Simulation summary

With vdW-DF2, we obtain for GaAlB2P4 [Amm2] (-3% biaxial strain in the (001) plane) a cell volume per atom of 16 Å^3/atom.
Calculations on Sr3Sc2O6 [I4/mmm] (biaxial ε_∥ = -1.2%, (001) plane) with HSE06+BSE yield a lowest direct exciton binding energy of 0.718 eV and a 589 nm refractive index with excitonic contributions included of 1.978.